[transition-state theory on r²SCAN+rVV10 (no better than guessing on published processes)] bare Mo(110) versus hydroxylated monoclinic ZrO2(-111), with 4.5 bridging OH per nm², initial uptake of MoCl5 after the inhibitor pyridine (100 Pa; a layer with a one-molecule gap in each cell wherever it stays), precursor at 10 Pa (remark: this method missed its lab check on sticking probabilities; first steps on ideal surfaces, not a film's selectivity; this approach missed its lab check on selectivity; uptake on Mo(110) may be too high; uptake on ZrO2 may be too high): log10 of the uptake rate ratio of Mo(110) to ZrO2 at 250 °C = 0.0, log10 of the uptake rate ratio of Mo(110) to ZrO2 at 400 °C = 0.0, log10 of the uptake rate ratio of Mo(110) to ZrO2 at 550 °C = 0.0